Mo2CSi (#187) | r2SCAN | incompressibility 269 GPa
cubic boron nitride, at a pressure of 6 GPa | PBEsol | incompressibility 407 GPa [experiment: BN (cubic, F-43m) at ambient pressure: bulk modulus = 369 GPa]